Simulation summary

Calculations on AgAu$_{2}$ (Immm, #71) ((001) in-plane biaxial strain of -1.5%) with PBEsol yield a d$_{max}$ from Au to its first coordination shell of 2.947 Å and an out-of-plane strain ε$_{⊥}$ for the (001) orientation of 2.000 %. With PBE, we obtain for HfTi2TaN4 (P2/m) an average distance from the Ta site to its 6 nearest neighbors of 2.204 Å. With PBE, we obtain for Ga$_{2}$Al$_{3}$As$_{5}$ (I$\bar{4}$m2, #119) ((001) in-plane biaxial strain of +1.6%) a lowest optical-branch frequency at the BZ center (negative for an imaginary mode) of 59.86 cm⁻¹. Calculations on a two-dimensional crystal of HfSn$_{2}$SSe$_{5}$ (biaxial in-plane strain ε = -1.5%) with LDA yield an electron affinity χ of 5.65 eV.